Calculated properties

When germanium ad-atom on a single freestanding sheet of 2H-phase MoS2 is calculated with rev-vdW-DF2 (remark: not checked against measurements), the formation energy when neutral (from diamond-structure Ge) is 2.48 eV. When in-layer W_int in 2H-WS2 (free-standing monolayer, εxx = εyy = +2%) is calculated with rev-vdW-DF2 (remark: the same atoms are lower as another defect; not checked against measurements), the defect formation energy in the neutral charge state, with the W chemical potential set by bcc W is 4.87 eV, the E_form of the neutral defect, W-rich is 4.87 eV and the E_form of the neutral defect, S-rich is 7.32 eV. When a vacancy of Se in free-standing monolayer 2H-WSe2 is calculated with rev-vdW-DF2 (remark: not checked against measurements), the energy of formation when neutral, from solid selenium is 2.68 eV, the E_form of the neutral defect, W-rich is 1.94 eV and the E_form of the neutral defect, Se-rich is 2.68 eV.